DFT results

When triclinic YScAl2N4 (yttrium scandium aluminum nitride) [P1] is calculated with DFT (LDA), the calculated band gap E_g is 0.81 eV.
We ran DFT-PBE on the (11-20) facet of trigonal InGaSb2 (indium gallium antimonide) [P3m1] (t_film = 8.9 Å) and found that its calculated band gap E_g is 1.03 eV. Experiment gives bulk Ga0.5In0.5Sb (alloy, F-43m) a band gap of 0.34 eV.
When HfTiZr2O8 [P-42m] is calculated with PBEsol0, the calculated band gap E_g is 5.71 eV.
We ran HSEsol on the cubic Li3Sb (110) surface (t_film = 9.3 Å) and found that its calculated band gap E_g is 1.48 eV. In experiments on bulk Li3Sb (β, Fm-3m), the band gap is 1.25 eV.
We ran GW (G0W0 from PBE) on Si3C5 [P-43m] and found that its calculated band gap E_g is 2.01 eV.
We ran PBEsol0 on orthorhombic CuAgO (copper silver oxide) [Cmme] and found that its calculated band gap E_g is 2.21 eV.
We ran HSE06@PBE on Mg3ZnSe4 [P-43m] and found that its calculated band gap E_g is 3.13 eV.
When the (010) facet of orthorhombic PtPdGe2 (platinum palladium germanide) [Pmn21] (t_film = 17.4 Å) is calculated with DFT-PBE, the calculated band gap E_g is 0.00 eV.